DFT results

r²SCAN+rVV10//rev-vdW-DF2 run on reaction MoF6(g) + 2 (CH3)3CNH2(g) → Mo(s) + 2 CH3C(CH2)CH3(g) + N2(g) + 6 HF(g) (remark: this method missed its lab check, putting depositions too far uphill) finished: reaction energy without zero-point or thermal corrections = 5.07 eV, Gibbs free energy of reaction at 200 °C and 1 bar partial pressure of each gas = 0.41 eV, Gibbs free energy of reaction at 300 °C and 1 bar partial pressure of each gas = -0.47 eV, Gibbs free energy of reaction at 400 °C and 1 bar partial pressure of each gas = -1.35 eV
r²SCAN+rVV10//rev-vdW-DF2 run on reaction Ru(PhEt)(chd)(g) + 5 CH3CH2OH(g) → Ru(s) + 5 CH3CHO(g) + 7 C2H4(g), PhEt: ethylbenzene, chd: 1,3-cyclohexadiene (remark: this method missed its lab check, putting depositions too far uphill) finished: reaction energy without zero-point or thermal corrections = 6.79 eV, Gibbs free energy of reaction at 200 °C and 1 bar partial pressure of each gas = 0.86 eV, Gibbs free energy of reaction at 300 °C and 1 bar partial pressure of each gas = -0.20 eV, Gibbs free energy of reaction at 400 °C and 1 bar partial pressure of each gas = -1.25 eV
optB88-vdW//rev-vdW-DF2 run on reaction Pt(CH3)3Cp(g) + SiH4(g) → PtSi(s) + CpH(g) + 3/2 C2H4(g) + 3 H2(g) (remark: this method missed its lab check, putting depositions too far uphill) finished: reaction energy without zero-point or thermal corrections = -1.21 eV, Gibbs free energy of reaction at 200 °C and 1 bar partial pressure of each gas = -3.54 eV, Gibbs free energy of reaction at 300 °C and 1 bar partial pressure of each gas = -3.95 eV, Gibbs free energy of reaction at 400 °C and 1 bar partial pressure of each gas = -4.37 eV
RPBE//rev-vdW-DF2 run on the reaction Ir(acac)(CO)2(g) → Ir(s) + 3/2 C2H4(g) + 4 CO(g) + 1/2 H2(g), acac: acetylacetonate (remark: this method missed its lab check, putting depositions too far uphill) finished: reaction energy without zero-point or thermal corrections = 4.14 eV, Gibbs free energy of reaction at 200 °C and 1 bar partial pressure of each gas = 0.07 eV, Gibbs free energy of reaction at 300 °C and 1 bar partial pressure of each gas = -0.68 eV, Gibbs free energy of reaction at 400 °C and 1 bar partial pressure of each gas = -1.42 eV
RPBE//rev-vdW-DF2 run on reaction 4 Ru(tmm)(CO)3(g) + 95/3 Al(CH3)3(g) + 16/3 H2(g) → Ru4Al13(s) + 56/3 AlH(CH3)2(g) + 8 C2H2(g) + 12 CO(g) + 173/3 CH3(g), tmm: trimethylenemethane (remark: this method missed its lab check, putting depositions too far uphill) finished: reaction energy without zero-point or thermal corrections = 121.11 eV, Gibbs free energy of reaction at 200 °C and 1 bar partial pressure of each gas = 75.91 eV, Gibbs free energy of reaction at 300 °C and 1 bar partial pressure of each gas = 68.01 eV, Gibbs free energy of reaction at 400 °C and 1 bar partial pressure of each gas = 60.17 eV
optB88-vdW//rev-vdW-DF2 run on reaction IrCp(CO)2(g) + SiHCl3(g) + 3/2 H2(g) → IrSi(s) + CpH(g) + 2 CO(g) + 3 HCl(g) (remark: this method missed its lab check, putting depositions too far uphill) finished: reaction energy without zero-point or thermal corrections = 2.21 eV, Gibbs free energy of reaction at 200 °C and 1 bar partial pressure of each gas = 0.41 eV, Gibbs free energy of reaction at 300 °C and 1 bar partial pressure of each gas = 0.04 eV, Gibbs free energy of reaction at 400 °C and 1 bar partial pressure of each gas = -0.31 eV
optB88-vdW//rev-vdW-DF2 run on reaction 6 AlH3(N(CH3)3)(g) + 1/2 [ScCl3]2(g) → Al3Sc(s) + 3 AlCl(g) + 6 N(CH3)3(g) + 9 H2(g) (remark: this method missed its lab check, putting depositions too far uphill) finished: reaction energy without zero-point or thermal corrections = 5.56 eV, Gibbs free energy of reaction at 200 °C and 1 bar partial pressure of each gas = -1.72 eV, Gibbs free energy of reaction at 300 °C and 1 bar partial pressure of each gas = -3.13 eV, Gibbs free energy of reaction at 400 °C and 1 bar partial pressure of each gas = -4.54 eV
RPBE//rev-vdW-DF2 run on reaction TaCl5(g) + 2 SiCl4(g) + 13/2 H2(g) → TaSi2(s) + 13 HCl(g) (remark: this method missed its lab check, putting depositions too far uphill) finished: reaction energy without zero-point or thermal corrections = 7.89 eV, Gibbs free energy of reaction at 200 °C and 1 bar partial pressure of each gas = 5.27 eV, Gibbs free energy of reaction at 300 °C and 1 bar partial pressure of each gas = 4.71 eV, Gibbs free energy of reaction at 400 °C and 1 bar partial pressure of each gas = 4.17 eV
r²SCAN+rVV10//rev-vdW-DF2 run on reaction 3 IrCp(CO)2(g) + 5/2 SiH2Cl2(g) → Ir3Si(s) + 3 CpH(g) + 3/2 SiCl2(g) + 6 CO(g) + 2 HCl(g) (remark: this method missed its lab check, putting depositions too far uphill) finished: reaction energy without zero-point or thermal corrections = 6.38 eV, Gibbs free energy of reaction at 200 °C and 1 bar partial pressure of each gas = 1.30 eV, Gibbs free energy of reaction at 300 °C and 1 bar partial pressure of each gas = 0.31 eV, Gibbs free energy of reaction at 400 °C and 1 bar partial pressure of each gas = -0.66 eV
rev-vdW-DF2 run on reaction Co(acac)3(g) + 2 SiCl4(g) + 5/2 H2(g) → CoSi2(s) + 2 CH2CO(g) + 7/2 C2H4(g) + 4 CO(g) + 8 HCl(g), acac: acetylacetonate (remark: this method missed its lab check, putting depositions too far uphill) finished: reaction energy without zero-point or thermal corrections = 15.52 eV, Gibbs free energy of reaction at 200 °C and 1 bar partial pressure of each gas = 5.20 eV, Gibbs free energy of reaction at 300 °C and 1 bar partial pressure of each gas = 3.27 eV, Gibbs free energy of reaction at 400 °C and 1 bar partial pressure of each gas = 1.37 eV
RPBE//rev-vdW-DF2 run on reaction 3 Ir(CH2CHCH2)3(g) + 5/3 Si3H8(g) → Ir3Si5(s) + 9 CH3CHCH2(g) + 13/6 H2(g) (remark: this method missed its lab check, putting depositions too far uphill) finished: reaction energy without zero-point or thermal corrections = -13.09 eV, Gibbs free energy of reaction at 200 °C and 1 bar partial pressure of each gas = -17.47 eV, Gibbs free energy of reaction at 300 °C and 1 bar partial pressure of each gas = -18.45 eV, Gibbs free energy of reaction at 400 °C and 1 bar partial pressure of each gas = -19.42 eV
r²SCAN+rVV10//rev-vdW-DF2 run on reaction 2 NiCp(NO)(g) + 10 Al(CH3)2Cl(g) → Ni2Al3(s) + 2 AlCp(g) + 5 Al(CH3)Cl2(g) + 2 HCN(g) + 2 CO(g) + 5 H2(g) + 11 CH3(g) (remark: this method missed its lab check, putting depositions too far uphill) finished: reaction energy without zero-point or thermal corrections = 20.69 eV, Gibbs free energy of reaction at 200 °C and 1 bar partial pressure of each gas = 9.81 eV, Gibbs free energy of reaction at 300 °C and 1 bar partial pressure of each gas = 7.97 eV, Gibbs free energy of reaction at 400 °C and 1 bar partial pressure of each gas = 6.13 eV